DFT results

Al2SeS (Cm); PET-OMat-S+D3(BJ) (machine-learned potential); bulk modulus: 22 GPa
AlGa5N4As2 (P3m1, trigonal); HISS; density of states within about 0.4 eV of the Fermi level: 0.053 states/eV per atom